Crystal	Symmetry	Method	Result	experiment
ZnMoO4 (zinc molybdenum oxide)	P-1	r2SCAN	calculated density 4.34 g/cm³; ΔE vs. competing phases -24 meV atom⁻¹; cohesive energy 5.06 eV atom⁻¹	density = 4.34 g/cm³
coesite (SiO2)	-	r²SCAN (on a learned potential's structures, which DFT didn't relax again where its forces were small, with any size correction from that potential's own relaxations)	Em (Cu_i, lowest-barrier path) 0.286 eV	-